Computed values

With PBEsol at r2SCAN's lattice, we obtain for the In(Ga)–Si(Ga) center in wurtzite gallium nitride (space group P6₃mc, No. 186) (charge +1, C1 symmetry) a mean distance from Si to 4 N neighbours (for the defect's Si) of 1.783 Å.